With DFT-PBE, we obtain for Na2TaNbO6 (Cm) a density of 5.446 g/cm³, a mean distance to the nearest neighbour of 2.046 Å, a lattice constant a of 5.682 Å, a lattice constant b of 5.640 Å, a lattice constant c of 7.914 Å and a β of the conventional cell of 90.05 °.
With DFT-PBEsol, we obtain for CdMg₇S₆Te₂ (P3m1, no. 156) a density of 3.009 g/cm³, a mean distance to the nearest neighbour of 2.490 Å, a lattice constant a of 4.147 Å, a lattice constant c of 27.06 Å and a mean distance from the Mg site to its 4 nearest neighbours of 2.546 Å.
With DFT-PBE, we obtain for Pb2ScBiO6 (P4/mmm) a density of 8.605 g/cm³, a mean distance to the nearest neighbour of 2.227 Å, a lattice constant a of 4.201 Å, a lattice constant c of 8.358 Å and a mean distance from the Pb site to its 12 nearest neighbours of 2.976 Å.
With DFT-PBEsol, we obtain for CdHgSe₂ (P4̄m2, no. 115) a density of 6.838 g/cm³, a mean distance to the nearest neighbour of 2.643 Å, a lattice constant a of 4.330 Å, a lattice constant c of 6.099 Å and a shortest distance from Hg to another atom of 2.658 Å.
With DFT-PBEsol, we obtain for AlSb (aluminium antimonide) (F4̄3m, no. 216) a density of 4.209 g/cm³, a mean distance to the nearest neighbour of 2.671 Å, a lattice constant a of 6.168 Å and a shortest distance from Al to another atom of 2.671 Å. In experiments on it, the density is 4.26 g/cm³ (300 K) and a = 6.136 Å (zincblende, 298 K).
With DFT (LDA), we obtain for Mn₄N (tetramanganese nitride) (P4̄3m, no. 215) a density of 7.861 g/cm³, a mean distance to the nearest neighbour of 1.773 Å, a lattice constant a of 3.669 Å and a mean distance from the Mn site to its first shell of neighbours of 1.773 Å. Experimentally, Mn4N (Pm-3m) has a density of 6.789 g/cm³ (X-ray density).
Calculations on MnPd (P6̄m2, no. 187) with DFT-PBEsol (remark: not the ground state) yield a density of 9.228 g/cm³, a mean distance to the nearest neighbour of 2.671 Å, a lattice constant a of 2.811 Å, a lattice constant c of 4.244 Å and a shortest distance from Pd to another atom of 2.671 Å.
With DFT-r2SCAN, we obtain for Cd2Pb3Se2Te3 (Cm) a density of 6.260 g/cm³, a mean distance to the nearest neighbour of 2.822 Å, a lattice constant a of 13.75 Å, a lattice constant b of 4.526 Å, a lattice constant c of 13.33 Å and a β of the conventional cell of 117.5 °.
With DFT-PBEsol, we obtain for YGaAlN₃ (P3m1, no. 156) a density of 4.817 g/cm³, a mean distance to the nearest neighbour of 1.973 Å, a lattice constant a of 3.304 Å, a lattice constant c of 8.302 Å and a mean distance from the Y site to its 4 nearest neighbours of 2.179 Å.
Calculations on TaHfN2 (Imm2) with DFT-PBE yield a density of 14.05 g/cm³, a mean distance to the nearest neighbour of 2.246 Å, a lattice constant a of 3.010 Å, a lattice constant b of 5.809 Å, a lattice constant c of 5.236 Å and a mean distance from the Hf site to its 6 nearest neighbours of 2.274 Å.
With DFT-PBE, we obtain for MoSi2 (Fm-3m) a density of 5.033 g/cm³, a mean distance to the nearest neighbour of 2.536 Å, a lattice constant a of 5.856 Å and a shortest distance from Mo to another atom of 2.536 Å. In experiments on MoSi2 (I4/mmm), the density is 6.2 g/cm³ (ceramic, true density).
Calculations on CaPbHf₂O₆ (P4/mmm, no. 123) with DFT-PBEsol yield a density of 8.421 g/cm³, a mean distance to the nearest neighbour of 2.212 Å, a lattice constant a of 4.101 Å, a lattice constant c of 8.209 Å and a mean distance from the Ca site to its 12 nearest neighbours of 2.864 Å.
With DFT-PBEsol, we obtain for LuScO₃ (lutetium scandium oxide) (P3m1, no. 156) a density of 7.707 g/cm³, a mean distance to the nearest neighbour of 2.137 Å, a lattice constant a of 3.453 Å, a lattice constant c of 5.592 Å and a mean distance from the Lu site to its 6 nearest neighbours of 2.245 Å.
With DFT-PBE, we obtain for TiGe (Fm3̄m, no. 225) a density of 5.710 g/cm³, a mean distance to the nearest neighbour of 2.597 Å, a lattice constant a of 5.194 Å and a mean distance from the Ge site to its 6 nearest neighbours of 2.597 Å. Experimentally, TiGe (orthorhombic, Pmm2) has a density of 5.86 g/cm³.
Calculations on Na₂LiAlF₆ (Fm3̄m, no. 225) with DFT-PBEsol yield a density of 3.013 g/cm³, a mean distance to the nearest neighbour of 1.992 Å, a lattice constant a of 7.533 Å and a mean distance from the Al site to its 6 nearest neighbours of 1.804 Å.
With DFT-PBE, we obtain for Pb₂ZnSSe₂ (I4̄m2, no. 119) a density of 5.649 g/cm³, a mean distance to the nearest neighbour of 2.698 Å, a lattice constant a of 4.391 Å, a lattice constant c of 20.43 Å and a mean distance from the Pb site to its 4 nearest neighbours of 2.912 Å.
Calculations on Ag3Sn4 (I4/mmm) with DFT-r2SCAN yield a density of 8.237 g/cm³, a mean distance to the nearest neighbour of 2.995 Å, a lattice constant a of 3.170 Å, a lattice constant c of 32.05 Å and a mean distance from the Sn site to its first shell of neighbours of 3.375 Å.
Calculations on SrPbTi₂O₆ (Fm3̄m, no. 225) (+1% biaxial strain in the (001) plane) with DFT-PBEsol yield a density of 6.661 g/cm³, a mean distance to the nearest neighbour of 2.121 Å, a shortest distance from O to its first shell of neighbours of 1.943 Å, a longest distance from O to its first shell of neighbours of 1.975 Å and a strain normal to the (001) plane of -0.671 %.
Calculations on SrV₂C₂ (P4mm, no. 99) (spins alternating (100) planes) with DFT-PBE yield a density of 4.186 g/cm³ and a mean distance to the nearest neighbour of 2.119 Å.
Calculations on CaReH9 (P63/mmc) with DFT-PBE yield a density of 4.249 g/cm³, a mean distance to the nearest neighbour of 1.768 Å, a lattice constant a of 4.893 Å, a lattice constant c of 8.871 Å and a mean distance from the Ca site to its 18 nearest neighbours of 2.603 Å.
With DFT-PBE, we obtain for HgZn₅S₃Se₃ (P3m1, no. 156) a density of 5.198 g/cm³, a mean distance to the nearest neighbour of 2.422 Å, a lattice constant a of 4.010 Å, a lattice constant c of 19.75 Å and a mean distance from the Hg site to its 4 nearest neighbours of 2.557 Å.
Calculations on In₃AlO₆ (R3, no. 146) with DFT-PBE yield a density of 6.485 g/cm³, a mean distance to the nearest neighbour of 2.017 Å, a lattice constant a of 5.392 Å, a lattice constant c of 14.26 Å and a mean distance from the Al site to its 6 nearest neighbours of 1.969 Å.
Calculations on Cu2CoAg (Pmmm) with DFT-PBE yield a density of 9.197 g/cm³, a mean distance to the nearest neighbour of 2.565 Å, a lattice constant a of 2.705 Å, a lattice constant b of 3.427 Å, a lattice constant c of 5.724 Å and a mean distance from the Cu site to its 11 nearest neighbours of 2.622 Å.
With DFT-PBE, we obtain for HfGeO₄ (hafnium germanate) (Cmmm, no. 65) a density of 7.743 g/cm³, a mean distance to the nearest neighbour of 1.959 Å, a lattice constant a of 6.564 Å, a lattice constant b of 6.700 Å, a lattice constant c of 3.074 Å and a mean distance from the Ge site to its 6 nearest neighbours of 1.955 Å.
With DFT-PBE, we obtain for Nb4BPO2 (P-3m1) a density of 7.224 g/cm³, a mean distance to the nearest neighbour of 2.302 Å, a lattice constant a of 3.122 Å, a lattice constant c of 12.13 Å and a mean distance from the O site to its 6 nearest neighbours of 2.348 Å.
Calculations on sphalerite (zinc(II) sulfide) (+2% biaxial strain in the (001) plane) with DFT (LDA) yield a density of 4.273 g/cm³, a mean distance to the nearest neighbour of 2.309 Å, a shortest distance from S to its first shell of neighbours of 2.309 Å, a longest distance from S to its first shell of neighbours of 2.309 Å and a strain normal to the (001) plane of -2.474 %. In the lab, unstrained ZnS (sphalerite, F-43m) shows a density of 4.09 g/cm³.
Calculations on BaI2 (P-3m1) with PBE+D3(BJ) yield a density of 4.308 g/cm³, a mean distance to the nearest neighbour of 3.445 Å, a lattice constant a of 5.114 Å, a lattice constant c of 6.658 Å and a shortest distance from Ba to another atom of 3.445 Å. Experiment gives BaI2 (orthorhombic, Pnma) a density of 5.236 g/cm³.
With PBE+D3(BJ), we obtain for BiTaSe₄ (P6̄m2, no. 187) a density of 8.086 g/cm³, a mean distance to the nearest neighbour of 2.755 Å, a lattice constant a of 3.556 Å, a lattice constant c of 13.24 Å and a mean distance from the Se site to its 3 nearest neighbours of 2.755 Å.
With DFT-PBE, we obtain for V₄AlC₃ MAX phase a density of 5.271 g/cm³, a mean distance to the nearest neighbour of 2.122 Å, a lattice constant a of 2.919 Å, a lattice constant c of 22.78 Å and a mean distance from the V site to its first shell of neighbours of 2.054 Å. Experiment gives it a density of 5.16 g/cm³ (theoretical density from lattice parameters) and a = 2.93, c = 22.74 Å.
With DFT-PBE, we obtain for rutile germanium oxide a density of 5.937 g/cm³, a mean distance to the nearest neighbour of 1.901 Å, a lattice constant a of 4.486 Å, a lattice constant c of 2.908 Å and a mean distance from the Ge site to its 6 nearest neighbours of 1.916 Å. When it is measured, the density is 6.24 g/cm³ (tetragonal) and a = 4.396, c = 2.863 Å (tetragonal).
With DFT-PBE, we obtain for MgZn₃O₄ (Amm2, no. 38) a density of 4.788 g/cm³ and a mean distance to the nearest neighbour of 1.994 Å.
Calculations on MgCdZn₂O₄ (P4mm, no. 99) with DFT-r2SCAN yield a density of 5.095 g/cm³, a mean distance to the nearest neighbour of 2.031 Å, a lattice constant a of 3.977 Å, a lattice constant c of 6.831 Å and a mean distance from the Zn site to its 4 nearest neighbours of 2.022 Å.